{"formula": "Pd3P2S8", "sg": "P-3m1", "case": "+1.5% uniaxial strain along [1-100]", "xc": "rev-vdW-DF2", "direction-averaged hole mass mh (harmonic mean) [m_e]": 1.267, "elastic strain energy [meV/atom]": 0.326, "tension-positive uniaxial stress [GPa]": 0.297}